Simulation summary

amorphous silicon oxycarbide with 9% C and no H (modelled as Si42C10O64), reaction Si-O + H2 → Si-H + H-O of one molecule with one Si-O bond, at one 1.61 Å bond picked as typical, with the attacked Si bonded to 4 O, and the leaving O to 2 Si at an angle of 121° to the bond, at the transition state by r²SCAN+rVV10 (remark: the glass is a bond-switching model; the attacked bond doesn't fully break) -> imaginary wavenumber ν̃‡ with the spectator glass atoms fixed 1069 cm-1, internuclear distance r between the attacked silicon and the leaving oxygen 1.78 Å, Si–H distance (attacked atom to the molecule's attacking atom) 1.66 Å, H–H separation between the attacking and transferring atoms of the molecule 1.15 Å, distance d(O–H) between the leaving and transferred atoms 1.13 Å
non-crystalline Si$_4$O$_5$N$_2$, reaction Si-O + HF → Si-F + H-O of one molecule with one Si-O bond, at one 1.64 Å bond picked for a low transition state, with the attacked Si bonded to 3 O and 1 N, and the leaving O to 2 Si at an angle of 94° to the bond, at the transition state by r²SCAN+rVV10 (remark: a learned potential made the glass) -> imaginary wavenumber ν̃‡ with the spectator glass atoms fixed 625 cm-1, internuclear distance r between the attacked silicon and the leaving oxygen 1.75 Å, interatomic distance from the attacked Si center to the F of the reacting molecule 2.06 Å, d(F_molecule–H_transferred) 1.18 Å, distance d(O–H) between the leaving and transferred atoms 1.19 Å
a-SiBCN (8 at.% H, Si$_{28}$B$_{24}$N$_{54}$C$_8$H$_{10}$ supercell), reaction B-N + H2O → B-OH + H-N of one molecule with one B-N bond, at one 1.44 Å bond picked for a low product, with the attacked B bonded to 2 N and 1 C, and the leaving N to 1 H and 2 B at angles of 104° and 114° to the bond, at the transition state by r²SCAN+rVV10 (remark: the glass is a bond-switching model) -> imaginary wavenumber ν̃‡ with the spectator glass atoms fixed 1312 cm-1, internuclear distance r between the attacked boron and the leaving nitrogen 1.65 Å, interatomic distance from the attacked B center to the O of the reacting molecule 1.57 Å, d(O_molecule–H_transferred) 1.17 Å, distance d(N–H) between the leaving and transferred atoms 1.44 Å
a-SiO$_2$ with OH:Si = 1:6 (Si$_{36}$O$_{75}$H$_6$ cell), reaction Si-O + HCl → Si-Cl + H-O of one molecule with one Si-O bond, at one 1.59 Å bond picked as typical, with the attacked Si bonded to 4 O, and the leaving O to 2 Si at an angle of 172° to the bond, at the transition state by r²SCAN+rVV10 (remark: the glass is a bond-switching model; the attacked bond doesn't fully break) -> imaginary wavenumber ν̃‡ with the spectator glass atoms fixed 157 cm-1, internuclear distance r between the attacked silicon and the leaving oxygen 1.81 Å, interatomic distance from the attacked Si center to the Cl of the reacting molecule 2.47 Å, d(Cl_molecule–H_transferred) 2.30 Å, distance d(O–H) between the leaving and transferred atoms 0.99 Å
a-SiCN:H with 21 at.% H (modeled as Si$_{46}$N$_{32}$C$_{26}$H$_{28}$), reaction Si-H + H2O → Si-OH + H2 of one molecule with one Si-H bond, at one 1.46 Å bond picked as typical, with the attacked Si bonded to 1 H and 3 N, and the leaving H to 1 Si, at the transition state by r²SCAN+rVV10 (remark: the glass is a bond-switching model) -> imaginary wavenumber ν̃‡ with the spectator glass atoms fixed 1147 cm-1, internuclear distance r between the attacked silicon and the leaving hydrogen 1.67 Å, interatomic distance from the attacked Si center to the O of the reacting molecule 1.83 Å, d(O_molecule–H_transferred) 1.33 Å, H(leaving)–H(transferred) distance 0.97 Å
organosilicate glass (SiCOH) with CH3/Si = 1/3 (Si$_{30}$C$_{10}$O$_{55}$H$_{30}$ model), reaction Si-CH3 + NH3 → Si-NH2 + CH4 of one molecule with one Si-CH3 bond, at one 1.83 Å bond picked as typical, with the attacked Si bonded to 3 O and 1 C, and the leaving C to 3 H and 1 Si at angles of 110°, 111° and 111° to the bond, at the transition state by r²SCAN+rVV10 (remark: the glass is a bond-switching model) -> imaginary wavenumber ν̃‡ with the spectator glass atoms fixed 1286 cm-1, internuclear distance r between the attacked silicon and the leaving carbon 2.24 Å, interatomic distance from the attacked Si center to the N of the reacting molecule 1.87 Å, d(N_molecule–H_transferred) 1.35 Å, distance d(C–H) between the leaving and transferred atoms 1.34 Å
a-SiCN:H with 39 at.% H (modeled as Si$_{36}$N$_{22}$C$_{28}$H$_{54}$), reaction Si-CH3 + H2S → Si-SH + CH4 of one molecule with one Si-CH3 bond, at one 1.87 Å bond picked for a low transition state, with the attacked Si bonded to 1 N and 3 C, and the leaving C to 3 H and 1 Si at angles of 111°, 111° and 112° to the bond, at the transition state by r²SCAN+rVV10 (remark: the glass is a bond-switching model; the highest of 2 saddles; a higher saddle may lie on the way) -> imaginary wavenumber ν̃‡ with the spectator glass atoms fixed 302 cm-1, internuclear distance r between the attacked silicon and the leaving carbon 2.22 Å, interatomic distance from the attacked Si center to the S of the reacting molecule 3.72 Å, d(S_molecule–H_transferred) 1.97 Å, distance d(C–H) between the leaving and transferred atoms 1.22 Å
densified a-SiO$_2$, reaction Si-O + H2O → Si-OH + H-O of one molecule with one Si-O bond, at one 1.65 Å bond picked for a low transition state, with the attacked Si bonded to 4 O, and the leaving O to 2 Si at an angle of 123° to the bond, at the transition state by r²SCAN+rVV10 (remark: the glass is a bond-switching model) -> imaginary wavenumber ν̃‡ with the spectator glass atoms fixed 872 cm-1, internuclear distance r between the attacked silicon and the leaving oxygen 1.98 Å, interatomic distance from the attacked Si center to the O of the reacting molecule 1.76 Å, d(O_molecule–H_transferred) 1.17 Å, distance d(O–H) between the leaving and transferred atoms 1.25 Å
amorphous Si3N4, reaction Si-N + NH3 → Si-NH2 + H-N of one molecule with one Si-N bond, at one 1.65 Å bond picked for a low transition state and for a low product, with the attacked Si bonded to 4 N, and the leaving N to 3 Si at angles of 118° and 132° to the bond, at the transition state by r²SCAN+rVV10 (remark: a learned potential made the glass; the attacked bond doesn't fully break) -> imaginary wavenumber ν̃‡ with the spectator glass atoms fixed 1416 cm-1, internuclear distance r between the attacked silicon and the leaving nitrogen 1.76 Å, interatomic distance from the attacked Si center to the N of the reacting molecule 1.84 Å, d(N_molecule–H_transferred) 1.31 Å, distance d(N–H) between the leaving and transferred atoms 1.26 Å
BPSG with an atomic ratio B:P:Si = 3:2:14 (modeled as Si$_{28}$B$_6$P$_4$O$_{75}$), reaction B-O + NH3 → B-NH2 + H-O of one molecule with one B-O bond, at one 1.35 Å bond picked as typical, with the attacked B bonded to 3 O, and the leaving O to 1 B and 1 Si at an angle of 149° to the bond, at the transition state by r²SCAN+rVV10 (remark: the glass is a bond-switching model) -> imaginary wavenumber ν̃‡ with the spectator glass atoms fixed 693 cm-1, internuclear distance r between the attacked boron and the leaving oxygen 1.78 Å, interatomic distance from the attacked B center to the N of the reacting molecule 1.53 Å, d(N_molecule–H_transferred) 1.42 Å, distance d(O–H) between the leaving and transferred atoms 1.11 Å
amorphous Hf2Si2O5N2, reaction Hf-N + H2O → Hf-OH + H-N of one molecule with one Hf-N bond, at one 2.01 Å bond picked for a low transition state, with the attacked Hf bonded to 3 O and 2 N, and the leaving N to 4 Hf at angles of 96°, 103° and 151° to the bond, at the transition state by r²SCAN+rVV10 (remark: a learned potential made the glass; other bonds change too; the attacked bond doesn't fully break) -> imaginary wavenumber ν̃‡ with the spectator glass atoms fixed 690 cm-1, internuclear distance r between the attacked hafnium and the leaving nitrogen 2.07 Å, interatomic distance from the attacked Hf center to the O of the reacting molecule 2.50 Å, d(O_molecule–H_transferred) 1.14 Å, distance d(N–H) between the leaving and transferred atoms 1.47 Å
non-crystalline ZrO$_2$, reaction Zr-O + NH3 → Zr-NH2 + H-O of one molecule with one Zr-O bond, at one 2.18 Å bond picked for a low product, with the attacked Zr bonded to 6 O, and the leaving O to 4 Zr at angles of 100°, 103° and 106° to the bond, at the transition state by r²SCAN+rVV10 (remark: a learned potential made the glass; other bonds change too; the attacked bond doesn't fully break) -> imaginary wavenumber ν̃‡ with the spectator glass atoms fixed 1245 cm-1, internuclear distance r between the attacked zirconium and the leaving oxygen 2.20 Å, interatomic distance from the attacked Zr center to the N of the reacting molecule 2.41 Å, d(N_molecule–H_transferred) 1.31 Å, distance d(O–H) between the leaving and transferred atoms 1.26 Å
amorphous phosphosilicate with a 1:8 phosphorus-to-silicon atom ratio (represented by Si$_{32}$P$_4$O$_{74}$), reaction P-O + HF → P-F + H-O of one molecule with one P-O bond, at one 1.57 Å bond picked as typical, with the attacked P bonded to 4 O, and the leaving O to 1 P and 1 Si at an angle of 132° to the bond, at the transition state by r²SCAN+rVV10 (remark: the glass is a bond-switching model; other bonds change too; the highest of 2 saddles; the H passes by way of another atom; a higher saddle may lie on the way) -> imaginary wavenumber ν̃‡ with the spectator glass atoms fixed 540 cm-1, internuclear distance r between the attacked phosphorus and the leaving oxygen 2.20 Å, interatomic distance from the attacked P center to the F of the reacting molecule 1.57 Å, d(F_molecule–H_transferred) 3.20 Å, distance d(O–H) between the leaving and transferred atoms 1.40 Å
a-SiOCN (11 at.% H, Si$_{40}$O$_{40}$N$_{18}$C$_{10}$H$_{14}$ supercell), reaction Si-N + H2O → Si-OH + H-N of one molecule with one Si-N bond, at one 1.72 Å bond picked as typical, with the attacked Si bonded to 2 O and 2 N, and the leaving N to 3 Si at angles of 122° and 127° to the bond, at the transition state by r²SCAN+rVV10 (remark: the glass is a bond-switching model; the attacked bond doesn't fully break) -> imaginary wavenumber ν̃‡ with the spectator glass atoms fixed 980 cm-1, internuclear distance r between the attacked silicon and the leaving nitrogen 1.87 Å, interatomic distance from the attacked Si center to the O of the reacting molecule 1.91 Å, d(O_molecule–H_transferred) 1.34 Å, distance d(N–H) between the leaving and transferred atoms 1.21 Å
methylated silica glass (SiCOH) with three Si atoms for every two methyl groups (simulation cell Si$_{27}$C$_{18}$O$_{45}$H$_{54}$), reaction Si-CH3 + NH3 → Si-NH2 + CH4 of one molecule with one Si-CH3 bond, at one 1.83 Å bond picked for a low product, with the attacked Si bonded to 3 O and 1 C, and the leaving C to 3 H and 1 Si at angles of 110°, 111° and 113° to the bond, at the transition state by r²SCAN+rVV10 (remark: the glass is a bond-switching model) -> imaginary wavenumber ν̃‡ with the spectator glass atoms fixed 1346 cm-1, internuclear distance r between the attacked silicon and the leaving carbon 2.27 Å, interatomic distance from the attacked Si center to the N of the reacting molecule 1.82 Å, d(N_molecule–H_transferred) 1.24 Å, distance d(C–H) between the leaving and transferred atoms 1.47 Å
a-SiC:H with 42 at.% H (modeled as Si$_{40}$C$_{44}$H$_{60}$), reaction Si-Si + HF → Si-F + H-Si of one molecule with one Si-Si bond, at one 2.21 Å bond picked as typical, with the attacked Si bonded to 1 H, 2 C and 1 Si, and the leaving Si to 3 C and 1 Si at angles of 88°, 100° and 115° to the bond, at the transition state by r²SCAN+rVV10 (remark: the glass is a bond-switching model; other bonds change too; the attacked bond doesn't fully break) -> imaginary wavenumber ν̃‡ with the spectator glass atoms fixed 1029 cm-1, distance of the leaving Si from the Si under attack 2.41 Å, interatomic distance from the attacked Si center to the F of the reacting molecule 2.29 Å, d(F_molecule–H_transferred) 1.34 Å, distance d(Si–H) between the leaving and transferred atoms 1.79 Å
amorphous Al2O3, reaction Al-O + H2O → Al-OH + H-O of one molecule with one Al-O bond, at one 1.72 Å bond picked for a low transition state, with the attacked Al bonded to 4 O, and the leaving O to 3 Al at angles of 127° and 148° to the bond, at the transition state by r²SCAN+rVV10 (remark: a learned potential made the glass; other bonds change too; the attacked bond doesn't fully break; a higher saddle may lie on the way) -> imaginary wavenumber ν̃‡ with the spectator glass atoms fixed 48 cm-1, internuclear distance r between the attacked aluminum and the leaving oxygen 1.70 Å, interatomic distance from the attacked Al center to the O of the reacting molecule 2.50 Å, d(O_molecule–H_transferred) 1.29 Å, distance d(O–H) between the leaving and transferred atoms 1.13 Å
OSG network (SiCOH) of composition Si$_{22}$C$_{22}$O$_{33}$H$_{66}$ with as many CH3 groups as silicon atoms, reaction Si-O + NH3 → Si-NH2 + H-O of one molecule with one Si-O bond, at one 1.65 Å bond picked for a low transition state and for a low product, with the attacked Si bonded to 3 O and 1 C, and the leaving O to 2 Si at an angle of 128° to the bond, at the transition state by r²SCAN+rVV10 (remark: the glass is a bond-switching model) -> imaginary wavenumber ν̃‡ with the spectator glass atoms fixed 58 cm-1, internuclear distance r between the attacked silicon and the leaving oxygen 2.38 Å, interatomic distance from the attacked Si center to the N of the reacting molecule 1.87 Å, d(N_molecule–H_transferred) 1.05 Å, distance d(O–H) between the leaving and transferred atoms 1.68 Å
amorphous GeO2, reaction Ge-O + H2 → Ge-H + H-O of one molecule with one Ge-O bond, at one 1.74 Å bond picked as typical, with the attacked Ge bonded to 4 O, and the leaving O to 2 Ge at an angle of 126° to the bond, at the transition state by r²SCAN+rVV10 (remark: a learned potential made the glass; reducing the cations instead may be far more favourable) -> imaginary wavenumber ν̃‡ with the spectator glass atoms fixed 1328 cm-1, internuclear distance r between the attacked germanium and the leaving oxygen 1.92 Å, Ge–H distance (attacked atom to the molecule's attacking atom) 1.79 Å, H–H separation between the attacking and transferring atoms of the molecule 1.03 Å, distance d(O–H) between the leaving and transferred atoms 1.22 Å
non-crystalline Si$_2$N$_2$O, reaction Si-N + H2 → Si-H + H-N of one molecule with one Si-N bond, at one 1.88 Å bond picked for a low transition state and for a low product, with the attacked Si bonded to 4 N, and the leaving N to 3 Si at angles of 89° and 156° to the bond, at the transition state by r²SCAN+rVV10 (remark: a learned potential made the glass) -> imaginary wavenumber ν̃‡ with the spectator glass atoms fixed 484 cm-1, internuclear distance r between the attacked silicon and the leaving nitrogen 2.43 Å, Si–H distance (attacked atom to the molecule's attacking atom) 1.84 Å, H–H separation between the attacking and transferring atoms of the molecule 0.82 Å, distance d(N–H) between the leaving and transferred atoms 1.71 Å
non-crystalline Ga$_2$O$_3$, reaction Ga-O + H2O → Ga-OH + H-O of one molecule with one Ga-O bond, at one 1.84 Å bond picked as typical, with the attacked Ga bonded to 5 O, and the leaving O to 3 Ga at angles of 99° and 129° to the bond, at the transition state by r²SCAN+rVV10 (remark: a learned potential made the glass; other bonds change too; the attacked bond doesn't fully break) -> imaginary wavenumber ν̃‡ with the spectator glass atoms fixed 893 cm-1, internuclear distance r between the attacked gallium and the leaving oxygen 2.06 Å, interatomic distance from the attacked Ga center to the O of the reacting molecule 2.04 Å, d(O_molecule–H_transferred) 1.30 Å, distance d(O–H) between the leaving and transferred atoms 1.16 Å
amorphous SiO_x (x = 1.5) in a supercell of composition Si$_{44}$O$_{66}$, reaction Si-O + HF → Si-F + H-O of one molecule with one Si-O bond, at one 1.63 Å bond picked as typical, with the attacked Si bonded to 3 O and 1 Si, and the leaving O to 2 Si at an angle of 146° to the bond, at the transition state by r²SCAN+rVV10 (remark: the glass is a bond-switching model) -> imaginary wavenumber ν̃‡ with the spectator glass atoms fixed 135 cm-1, internuclear distance r between the attacked silicon and the leaving oxygen 1.80 Å, interatomic distance from the attacked Si center to the F of the reacting molecule 1.92 Å, d(F_molecule–H_transferred) 1.38 Å, distance d(O–H) between the leaving and transferred atoms 1.05 Å
amorphous SiOₓ with x = 1.75 (modelled as Si40O70), reaction Si-O + NH3 → Si-NH2 + H-O of one molecule with one Si-O bond, at one 1.63 Å bond picked as typical, with the attacked Si bonded to 3 O and 1 Si, and the leaving O to 2 Si at an angle of 144° to the bond, at the transition state by r²SCAN+rVV10 (remark: the glass is a bond-switching model) -> imaginary wavenumber ν̃‡ with the spectator glass atoms fixed 325 cm-1, internuclear distance r between the attacked silicon and the leaving oxygen 2.05 Å, interatomic distance from the attacked Si center to the N of the reacting molecule 1.85 Å, d(N_molecule–H_transferred) 1.65 Å, distance d(O–H) between the leaving and transferred atoms 1.04 Å
hydrogenated silicon nitride glass (SiN:H, H atomic fraction 20%) represented by Si$_{44}$N$_{62}$H$_{26}$, reaction Si-N + NH3 → Si-NH2 + H-N of one molecule with one Si-N bond, at one 1.71 Å bond picked as typical, with the attacked Si bonded to 4 N, and the leaving N to 3 Si at angles of 111° and 131° to the bond, at the transition state by r²SCAN+rVV10 (remark: the glass is a bond-switching model; the attacked bond doesn't fully break) -> imaginary wavenumber ν̃‡ with the spectator glass atoms fixed 1321 cm-1, internuclear distance r between the attacked silicon and the leaving nitrogen 1.92 Å, interatomic distance from the attacked Si center to the N of the reacting molecule 1.86 Å, d(N_molecule–H_transferred) 1.37 Å, distance d(N–H) between the leaving and transferred atoms 1.25 Å